Within HSE06 + one-dimensional multiphonon theory, Sn on Hf's site in monoclinic HfO2 (space group P21/c) (net spin 1 μB at charge -1 and 0 μB at charge -2) (remark: one charge is never the lowest (negative U); such values missed their lab check badly, and real capture can be far faster) is found to have a direct multiphonon capture cross-section at 300 K (electron capture at charge -1) of 1.6e-16 cm², a direct multiphonon capture cross-section at 150 K (electron capture at charge -1) of 3.7e-17 cm², a direct multiphonon capture cross-section at 450 K (electron capture at charge -1) of 3e-16 cm², a direct multiphonon capture coefficient at 300 K (electron capture at charge -1) of 1.5e-09 cm³/s and an activation energy of the capture cross-section near 300 K (electron capture at charge -1) of 0.05 eV.
*MoOF4 + *Si → *MoOF3 + *SiF on Mo(110) was studied in rev-vdW-DF2 (remark: this method missed its lab check; the saddle is mainly another motion than the bond's breaking), where its activation barrier from the separately adsorbed reactants equals 0.44 eV.
silicon nitride (Si3N4) (space group P63/m) (structure type β-Si3N4, tensile axis ∥ [2-1-13], other σij = 0) was studied in r2SCAN meta-GGA, where its strain energy (at 1% tensile strain) equals 1.0 meV/atom, its strain energy (at 2.5% tensile strain) equals 6.3 meV/atom, its strain energy (at 5% tensile strain) equals 25.0 meV/atom, its strain energy (at 7.5% tensile strain) equals 55.4 meV/atom, its strain energy (at 10% tensile strain) equals 96.6 meV/atom and its strain energy (at 12.5% tensile strain) equals 147.3 meV/atom.
Within r2SCAN meta-GGA, a substitutional bismuth impurity at the aluminum site in alpha-alumina (charge +2, atom: Al with 6 O at 1.81 to 2.08 Å, 2.9 Å from the defect) is found to have a Bader charge of Al (ground state) of 2.50 e and a change in the Bader charge of Al (from the perfect crystal) of -0.01 e.
Within CCSD(T)//ωB97X-D3(BJ), Cl atom loss from gaseous ZnCl2 to form ZnCl (remark: not checked against measurements) is found to have a bond dissociation energy at 0 K of 4.48 eV.
amorphous Ga2O3 containing an H_i defect (charge +1, hydroxyl O bonded to Ga at 1.90 and 2.10 Å, next O at 2.39 Å from H) was studied in r2SCAN meta-GGA (remark: a learned potential made the glass; this method's wavenumbers just missed their lab check), where its harmonic O-H stretch wavenumber equals 3622 cm-1, its O-H bond length equals 0.973 Å and its Bader charge of H equals 0.60 e.
An aluminum interstitial in Al3Y (space group P63/mmc) was studied in r²SCAN + dilute-defect thermodynamics (remark: not checked against measurements), where its effective formation energy at low temperature (stoichiometric crystal) equals 3.37 eV.
The recoil ejection of OH from the surface of Si0.5Ge0.5(100), with OH on each dimer's Si and H on its Ge, on alternate sides of the row (5.792 eV center-of-mass recoil of OH along the outward normal, with its O atom 0.57 Å below the highest atom and 1 O-Si bond to the substrate, cell area 1.22 nm², T = 0 K, one trajectory) was studied in r²SCAN molecular dynamics, where its force pulling the OH back (at 6.97 fs) equals 3.85 eV/Å, its force pulling the OH back (at 15.38 fs) equals 2.87 eV/Å, its force pulling the OH back (at 25.88 fs) equals 1.60 eV/Å, its force pulling the OH back (at 40.88 fs) equals 0.83 eV/Å and its force pulling the OH back (at 58.88 fs) equals 0.40 eV/Å.
Within rev-vdW-DF2, SiClN(CH3)2 adsorbed on the (111) facet of CoSi2 with Si as the terminating layer (remark: this method missed its lab check) is found to have a formation energy (against CH4(g), NH3(g), SiH4(g), HCl(g) and H2(g)) of -0.61 eV.
Within transition-state theory on HSE06-D3(BJ)//r²SCAN+rVV10, the reaction [C5H12O2Si]H* + RuO4 → [C5H12O2Si]ORuO2(OH)* at a full inhibitor layer of trimethoxy(propyl)silane (bound by Si(nPr)(OMe)3 + H* → SiC5H13O2* + CH4O; 2.8 per nm²) on amorphous SiO2 with 4.1 OH per nm² (1.45 nm² cell, gas at 10 Pa) (remark: not checked against measurements; an unconfirmed saddle; one patch of a glass that a learned potential made; the slab has a lower form; with estimated vibrations) is found to have a Arrhenius activation energy of the reaction from the adsorbed state (250 °C) of 0.67 eV, a log10 of the rate constant of the reaction from the adsorbed state in s⁻¹ (250 °C) of 6.2, a log10 of the reverse rate constant in s⁻¹ (250 °C) of -7.7 and a log10 of the forward rate per site in s⁻¹, ignoring the reverse reaction (250 °C) of -2.3.
Within PBEsol + Boltzmann transport, C/RuAl(110), CsCl-type substrate, C coverage of 8.0 atoms/nm² after random deposition and anneal (averaged over 2 independent structures, in-plane cell area 101 Å²) (remark: the same calculation in r2SCAN missed its lab check on pure metals) is found to have a diffuseness 1 - p of electron scattering (share of drift momentum lost, 0 if specular) of 0.636, an added resistivity times thickness per surface of a thick film (averaged over current directions) of 6.91 μΩ cm nm, an added resistivity times thickness per surface of a thick film (current along [001]) of 3.26 μΩ cm nm and an added resistivity times thickness per surface of a thick film (current along [1-10]) of 10.57 μΩ cm nm.
the ring-opening step cyclo[CCCH(O)CHCHCH]* -> CHCHCHCCCHO* on the Ir(211) surface was studied in harmonic transition-state theory on optB88-vdW//rev-vdW-DF2 (remark: the same calculation in rev-vdW-DF2 missed its lab check on barriers), where its log10 of the forward rate constant in s⁻¹ (200 °C) equals 5.2, its log10 of the forward rate constant in s⁻¹ (300 °C) equals 6.6, its log10 of the forward rate constant in s⁻¹ (400 °C) equals 7.7 and its log10 of the backward rate constant in s⁻¹ (300 °C) equals 2.7.
Within rev-vdW-DF2//r²SCAN+rVV10, the reaction Mo(MeCp)(CO)2(NO) → Mo(MeCp)(CO)2(NO)* (between the inhibitors; Mo(MeCp)(CO)2(NO) = dicarbonyl(methylcyclopentadienyl)(nitrosyl)molybdenum) at a full inhibitor layer of acetylacetone (enol) (bound by Hacac → C5H7O2* + ½ H2; 3.4 per nm²), less one molecule per cell, on TiN(100) (clean surface) (1.78 nm² supercell) (remark: not checked against measurements) is found to have a reaction energy (from the separated reactants to the adsorbed products) of -1.00 eV.
interstitial C at the coincidence interface of Al3Sc(111) with Ta-terminated WC-type TaN(0001) (Γ = 1/0.87 atoms/nm², 1:4 interface supercell, twisted by 0°, TaN lattice strained -1.6% and -1.6%) was studied in r2SCAN meta-GGA (remark: not checked against measurements; an idealized interface, with no sites tried inside the TaN; a lower, rearranged form isn't counted; the host has moments that may be an artifact; the conductor would break within itself first), where its free-surface segregation energy from an interstitial site in bulk Al3Sc (negative if bound) (solute on the TaN fracture surface) equals -1.30 eV.
Within rev-vdW-DF2, a vacancy of B beside a vacancy of N in free-standing monolayer h-BN (remark: not checked against measurements) is found to have a formation energy when neutral (from α-B and N2 gas) of 11.22 eV, a formation energy when neutral (B-rich) of 8.68 eV and a formation energy when neutral (N-rich) of 8.68 eV.
Within ωB97M-V//r²SCAN+rVV10, the etch step (*Si)2GeF2 + F2(g) → (*Si)GeF3 + *SiF (F2 breaking the Ge-Si back bond; once the site has reacted with 1 F2; Ge in place of the reacting Si atom) on Si(100)-(2×1) passivated with one F per dimer atom (two per dimer) (1.18 nm² surface cell) (remark: not checked against measurements; a ligand bridges two atoms, which the equation doesn't show; other bonds change too) is found to have a reaction energy (from the separated reactants to the product) of -5.96 eV.